DFT results

| Formula | Case | Theory | Remark | ΔE_seg for the lowest-energy segregation site, bulk RuAl substitutional reference (negative = attractive) [eV] |
|---|---|---|---|---|
| Si occupying a Ru site at the coincidence-site-lattice Σ9 (221)[11̄0] symmetric tilt boundary in CsCl-type RuAl | one solute atom per 0.80 nm² | GGA-PBEsol | not checked against measurements | -1.51 |